DFT results

According to r2SCAN, Au-197 Mossbauer data on Ga2AuBaGe (I-4m2, no. 119) has a quadrupole splitting ΔEQ of Au of -1.42 mm/s, a main component Vzz of the EFG tensor at Au of -13.4 ×10²¹ V/m² and a (Vxx − Vyy)/Vzz at the Au site of 0.00.
According to r2SCAN+rVV10, the 197Au Mössbauer spectrum of EuAu2Cl8 (I422) has a quadrupole splitting ΔEQ of Au of -0.10 mm/s, a main component Vzz of the EFG tensor at Au of -0.92 ×10²¹ V/m² and a (Vxx − Vyy)/Vzz at the Au site of 0.68.
At the r2SCAN+rVV10 level, the 197Au Mössbauer spectrum of Rb6AuBr5 (C2/m) shows a quadrupole splitting ΔEQ of Au of 0.00 mm/s, a main component Vzz of the EFG tensor at Au of -0.042 ×10²¹ V/m² and a (Vxx − Vyy)/Vzz at the Au site of 0.31.
According to r2SCAN, Ir-193 Mossbauer data on IrFe7 (P4/mmm, no. 123) has a quadrupole splitting ΔEQ of Ir of 0.06 mm/s.
At the r2SCAN level, Au-197 Mossbauer data on AuAg3Ca2 (Cm, no. 8) shows a quadrupole splitting ΔEQ of Au of 1.75 mm/s, a main component Vzz of the EFG tensor at Au of 16.0 ×10²¹ V/m² and a (Vxx − Vyy)/Vzz at the Au site of 0.41.
According to r2SCAN, Ir-193 Mossbauer data on In5Ir2La (Immm, no. 71) has a quadrupole splitting ΔEQ of Ir of 1.18 mm/s, a main component Vzz of the EFG tensor at Ir of 7.66 ×10²¹ V/m² and a (Vxx − Vyy)/Vzz at the Ir site of 0.01.
At the r2SCAN level, Au-197 Mossbauer data on AuWTa2 (Cmmm, no. 65) shows a quadrupole splitting ΔEQ of Au of 2.43 mm/s, a main component Vzz of the EFG tensor at Au of 19.9 ×10²¹ V/m² and a (Vxx − Vyy)/Vzz at the Au site of 1.
At the r2SCAN level, Ir-193 Mossbauer data on In3IrRhZr3 (P-6, no. 174) shows a quadrupole splitting ΔEQ of Ir of 4.32 mm/s, a main component Vzz of the EFG tensor at Ir of 28.0 ×10²¹ V/m² and a (Vxx − Vyy)/Vzz at the Ir site of 0.00.
According to r2SCAN, Au-197 Mossbauer data on GaAu (I4/mcm, no. 140) has a quadrupole splitting ΔEQ of Au of 4.11 mm/s, a main component Vzz of the EFG tensor at Au of 38.5 ×10²¹ V/m² and a (Vxx − Vyy)/Vzz at the Au site of 0.18.
At the r2SCAN level, the 197Au Mössbauer spectrum of YRhAu2 (P4/mmm) shows a quadrupole splitting ΔEQ of Au of 1.54 mm/s, a main component Vzz of the EFG tensor at Au of 12.7 ×10²¹ V/m² and a (Vxx − Vyy)/Vzz at the Au site of 0.96.
According to r2SCAN, Ir-193 Mossbauer data on Sn3Ir2 (C2/c, no. 15) has a quadrupole splitting ΔEQ of Ir of 2.76 mm/s, a main component Vzz of the EFG tensor at Ir of 16.3 ×10²¹ V/m² and a (Vxx − Vyy)/Vzz at the Ir site of 0.78.
At the r2SCAN level, Au-197 Mossbauer data on Be3AuRh2 (P4/mmm, no. 123) shows a quadrupole splitting ΔEQ of Au of -2.26 mm/s, a main component Vzz of the EFG tensor at Au of -21.3 ×10²¹ V/m² and a (Vxx − Vyy)/Vzz at the Au site of 0.00.
At the r2SCAN level, Au-197 Mossbauer data on Zn3AuY4 (P4/mmm, no. 123) shows a quadrupole splitting ΔEQ of Au of -0.93 mm/s, a main component Vzz of the EFG tensor at Au of -8.75 ×10²¹ V/m² and a (Vxx − Vyy)/Vzz at the Au site of 0.00.
According to r2SCAN, the 193Ir Mössbauer spectrum of SrNi2Ir3 (P6/mmm) has a quadrupole splitting ΔEQ of Ir of -2.84 mm/s, a main component Vzz of the EFG tensor at Ir of -18.4 ×10²¹ V/m² and a (Vxx − Vyy)/Vzz at the Ir site of 0.13.
At the r2SCAN+rVV10 level, Ir-193 Mossbauer data on IrPd2Te6 (C2/m, no. 12) shows a quadrupole splitting ΔEQ of Ir of 2.08 mm/s, a main component Vzz of the EFG tensor at Ir of 13.5 ×10²¹ V/m² and a (Vxx − Vyy)/Vzz at the Ir site of 0.11.
According to r2SCAN, Au-197 Mossbauer data on Zn11AuBa (C2/m, no. 12) has a quadrupole splitting ΔEQ of Au of -0.42 mm/s, a main component Vzz of the EFG tensor at Au of -3.96 ×10²¹ V/m² and a (Vxx − Vyy)/Vzz at the Au site of 0.05.